Compound  Space group  System  Functional  Remark  Result
initially bare Mo(100), then modified (added Cl: 2.5 per nm²)  -  recoil ejection of MoCl from the surface, kick along the outward normal to the group MoCl as a whole with ligands that it shared with its neighbours, which has 9 Mo-Mo and 1 Cl-Mo bonds to the surface and whose Mo lies 2.12 Å below the highest atom, 0.79 nm² cell at 0 K, one trajectory after a recoil of 8.093 eV  r2SCAN molecular dynamics  -  magnetic moment enclosed by the atom-centred spheres of the MoCl at a simulation time of 15.98 fs 0.00 μ_B; magnetic moment enclosed by the atom-centred spheres of the MoCl at a simulation time of 33.83 fs 2.59 μ_B; magnetic moment enclosed by the atom-centred spheres of the MoCl at a simulation time of 54.13 fs 3.20 μ_B; magnetic moment enclosed by the atom-centred spheres of the MoCl at a simulation time of 77.26 fs 3.55 μ_B; magnetic moment enclosed by the atom-centred spheres of the MoCl at a simulation time of 102.59 fs 3.81 μ_B; magnetic moment enclosed by the atom-centred spheres of the MoCl at a simulation time of 137.41 fs 3.92 μ_B
amorphous In-Zn oxide (In:Zn = 2:1)  -  Zn atom (bonded to 4 O; to 5 O without the defect; 2.68 Å from the defect) at an O vacancy holding one H (charge +1; as H on metal; the missing O was bonded to 3 In and 1 Zn; nearest metals In at 1.9 Å, In at 2.3 Å, In at 2.3 Å, Zn at 2.7 Å and In at 3.3 Å)  LAK on r2SCAN geometries  such values missed their lab check; a learned potential made the glass  zinc-67 quadrupolar coupling C_Q 30.5 MHz
monoclinic ZrO2  P21/c  C on O's site next to Nb on Zr's site, in its lowest form at each charge  HSE06 hybrid DFT  not checked against measurements  (-/2-) level relative to the valence band maximum 4.85 eV; pressure derivative of the (-1/-2) level position above the valence-band maximum 20 meV/GPa; linear pressure coefficient of E$_{CBM}$ − ε(-1/-2) -23 meV/GPa
diamond cubic Si  Fd-3m  Ge on Si's site next to interstitial C, net spin 1 μB at charge +1 and 0 μB at charge 0  DD-r2SCAN  -  generalized coordinate change ΔQ, charge states +1/0 0.88 amu^½ Å; largest single-atom relaxation between charge states +1 and 0 0.07 Å
Cu diffusion along the Rh(111)/Al-terminated α-Al$_2$O$_3$(0001) coincidence interface  -  periodic interface cell with 3:1 surface cells, 30° between the lattices, Al$_2$O$_3$ strain -2.2% × -2.2%  RPBE  the same calculation in r2SCAN missed its lab check; an idealized interface; the cell's two interfaces act on each other across the thin layer  solute segregation energy from the preferred site in bulk rhodium (negative for binding) -0.28 eV
zircon-type ZrSiO$_4$  -  La substituting for Zr adjacent to an O-site vacancy (La$_{Zr}$–V$_{O}$), charge +2, spin 1/2, about C1 symmetry, nucleus: Si with 4 O at 1.61 to 1.65 Å, 2.89 Å from the atom with the most spin  PBEsol on HSE06 geometries  the defect's images may have set the spin's place  atomic spin population (Voronoi partitioning) -0.002 electrons
CHCHC* → CHC* + CH* on Ir(211) precovered with 5.5 O atoms/nm²  -  supercell area of 1.09 nm²  optB88-vdW//rev-vdW-DF2  not checked against measurements  ΔE$_{rxn}$ (species adsorbed separately) -0.23 eV
Hf$_{0.5}$Zr$_{0.5}$O$_2$ (polar orthorhombic Pca2₁) doped with Zn on 3.12% of the cation sublattice and charge-balanced by vacancies on 1.56% of O sites  -  ε$_{xx}$ = ε$_{yy}$ = +2% referred to the polar phase's (001) plane, this phase's own lowest-energy orientation, one SQS realization, Zr$_{16}$Hf$_{15}$ZnO$_{63}$  r2SCAN+rVV10  not checked against measurements  shortest pseudocubic lattice parameter 4.984 Å; intermediate pseudo-cubic cell parameter 5.139 Å; longest pseudocubic lattice parameter 5.348 Å
V_Ga near the SiO$_2$/Al$_{0.25}$Ga$_{0.75}$N interface on the polar faces of Al$_{0.25}$Ga$_{0.75}$N  -  depth 5.8 Å into Al$_{0.25}$Ga$_{0.75}$N from interface 1 (metal-face Al$_{0.25}$Ga$_{0.75}$N(0001)/SiO$_2$ interface), bonded to 4 N  HSE06 hybrid DFT  one site in one model; the defect moves or rebonds away from this site; not converged with the cell's size; an unsure charge correction; this method missed its lab check  vertical charge transition level above the Al$_{0.25}$Ga$_{0.75}$N VBM (charge +4 → +3) 0.99 eV; E$_{rel}$ (q: +4 → +3, after the vertical transition) 0.70 eV; vertical charge transition level above the Al$_{0.25}$Ga$_{0.75}$N VBM (charge +3 → +4) -0.38 eV; E$_{rel}$ (q: +3 → +4, after the vertical transition) 0.67 eV; offset ΔQ of the potential energy minima in the configuration coordinate diagram, +4/+3 2.5 amu^½ Å
the reaction cyclo[CH2CH2CH2CH2CH2CH]* → cyclo[CH2CH2CH2CH2CHCH]* + H* on Si-terminated Mo5Si3(110)  -  -  harmonic transition-state theory on r2SCAN+rVV10//rev-vdW-DF2  the same calculation in rev-vdW-DF2 missed its lab check on barriers; the barrier may be too low, as DFT didn't follow the whole path  log10(k$_f$/s⁻¹) at 200 °C 1.8; log10(k$_f$/s⁻¹) at 300 °C 3.7; log10(k$_f$/s⁻¹) at 400 °C 5.1; log10 of the reverse reaction rate per site in s⁻¹ at unit coverages and 300 °C -1.1
bare (0001)-oriented β-Si$_3$N$_4$ surface  -  surface Si atom (bonded to 3 N, and to N of the adsorbate; 0.3 Å below the adsorbate-free surface's top heavy atom; one of 3 alike) beside intact adsorbed W(NtBu)2(NMe2)2, adsorption density 0.67 nm⁻²  HSE06 ΔSCF on r2SCAN+rVV10 geometries  its lab check passed, but had no case like this; the surface is metastable, as it has a lower form; partly dissociated, with a bond stretched by over 18%  Si 2p3/2 BE (vs. E$_{vac}$ of the adsorbate-free surface, one-point calibration to experiment) 106.99 eV; Si 2p3/2 core-level shift with respect to the substrate line 0.18 eV
HfO$_2$ in the polar orthorhombic (Pca2₁) phase with anion-site N (3.12%) and compensating vacancies on 1.56% of the O sites  -  in-plane lattice fixed to that of the (001)-oriented polar phase under -2% biaxial strain, own lowest-energy orientation, Hf$_{32}$O$_{61}$N$_2$ supercell  r2SCAN meta-GGA  not checked against measurements  shortest pseudocubic lattice parameter 4.931 Å; intermediate pseudo-cubic cell parameter 5.138 Å; longest pseudocubic lattice parameter 5.266 Å
tetragonal P42/nmc ZrO$_2$ co-doped with V on 3.12% of cation sites and N on 1.56% of anion sites  -  unstressed, disorder represented by a single Zr$_{31}$VO$_{63}$N quasirandom cell  DFT-LDA  the same calculation in r2SCAN+rVV10 missed its lab check  energy difference from the polar Pca2_1 phase, E − E(Pca2_1) -1.0 meV per formula unit
O_i near the Al$_2$O$_3$/Al$_{0.25}$Ga$_{0.75}$N(0001) interface  -  0.5 Å into the Al0.25Ga0.75N from interface 1, the Ga face, (0001), of Al0.25Ga0.75N against Al2O3, bonded to 1 Al + 3 Ga at charge +2, bonded to 1 Al + 2 Ga at charge -2  HSE06 hybrid DFT  one site in one model; includes a wider rearrangement of the stack; the defect moves or rebonds away from this site; this method missed its lab check; includes rebonding  vertical charge transition level above the Al$_{0.25}$Ga$_{0.75}$N VBM (charge +1 → 0) 2.81 eV; E$_{rel}$ (q: +1 → 0, after the vertical transition) 1.51 eV; offset ΔQ of the potential energy minima in the configuration coordinate diagram, +1/0 11.0 amu^½ Å
amorphous Ga-Zn oxide (Ga:Zn = 5:1)  -  Ga atom (bonded to 4 O; 3.50 Å from the defect) at an O vacancy (charge 0; the missing O was bonded to 2 Ga and 1 Zn; nearest metals Ga at 1.6 Å, Ga at 1.7 Å, Zn at 2.6 Å, Ga at 3.0 Å and Ga at 3.3 Å)  r2SCAN meta-GGA  such values missed their lab check; a learned potential made the glass  C_Q(⁷¹Ga) -7.7 MHz; EFG asymmetry parameter η 0.81
antipolar orthorhombic (Pbca) HfO2 with Si on 3.12% of the cation sites and Ce on 3.12% of the cation sites  -  stress-free, one quasi-random Hf30SiCeO64 cell  DFT-LDA  not checked against measurements  shortest pseudocubic lattice parameter 4.954 Å; intermediate pseudo-cubic cell parameter 5.012 Å; longest pseudocubic lattice parameter 5.170 Å